Calculated properties

[r²SCAN+D4] Br2 N2 O4 (No. 2): volumetric mass density = 2.73 g/cm^3, decomposition energy (negative if stable) = 29 meV/atom
[PBEsol] Sr1 Tl2 (No. 194): electron–phonon coupling constant times mean square phonon energy = 20 meV², ωln = 6.5 meV
[r²SCAN] B2 K1 Nb2 O2 (No. 166): logarithmic moment ω_log of the Eliashberg spectral function at the r2SCAN level = 30.2 meV, intrinsic London penetration depth calculated with r²SCAN = 54 nm, clean-limit coherence length (r2SCAN) = 5329 nm, r2SCAN-calculated λ × mean-squared phonon energy = 490 meV²
[r²SCAN with independent particles and G0W0's gap, at long wavelengths] K1 Mo1 O6 Ta1 (No. 35): independent-particle birefringence Δn in the long-wavelength limit = 0.042, n(0) (IPA) = 2.17